Simulation summary

1. LiGeNO [Pmmn]: GW (G0W0 from HSE06) computed smallest valence-to-conduction band gap at the same k-point 4.103 eV
2. IrBiTe [P213]: PET-OMAD-S (machine-learned potential) (remark: without LO-TO splitting) highest Γ-point phonon frequency 182 cm^-1
3. SNF [P4̄2₁c], at 4 GPa: rVV10 computed band gap E_g 2.99 eV
4. Si₃Ge₂Sn [P3m1], under uniaxial strain of -0.8% in the [0001] direction: HSE V/N 23.0 Å^3/atom
5. Sc₂Se₂Te [Immm]: HSE computed band gap E_g 1.45 eV
6. CePdP [P6₃/mmc]: PET-OMat-S (machine-learned potential) V/N 20.1 Å^3/atom
7. zinc-blende gallium mononitride [F4̄3m]: r²SCAN computed band gap E_g 2.12 eV; vs observed: band gap 3.3 eV (zincblende, 0 K, direct)
8. CaAl₂Cu₄ [I4/mmm]: PET-OMAD-S (machine-learned potential) V/N 14.7 Å^3/atom
9. Sc₂CdO₄ [R3m]: GGA-PBEsol (remark: without LO-TO splitting) highest Γ-point phonon frequency 608 cm^-1
10. InAl₃As₄ [R3m]: DFT-LDA computed band gap E_g 0.75 eV
11. ErTeF [P4/nmm]: r²SCAN DOS near E_F (about ±0.2 eV) 1.909 states/eV per atom, near-E_F spin polarization -75.78 %, maximum atom-resolved spin moment 2.654 μB
12. K2InBiCl6 [R3]: r²SCAN computed band gap E_g 2.68 eV
13. InGa₂AlP₄ [P4̄2m]: HSE12 computed band gap E_g 2.50 eV
14. CaMnRhP2 [I-4m2], -0.5% uniaxial strain along [100]: HSE V/N 15.1 Å^3/atom
15. HfPtSSe3 [P3m1]: rVV10 lowest zone-centre optic mode frequency (negative when imaginary) 23.25 cm^-1
16. LaAg₃Zn₂ [P6/mmm]: GGA-PBEsol heat of formation -0.23 eV atom⁻¹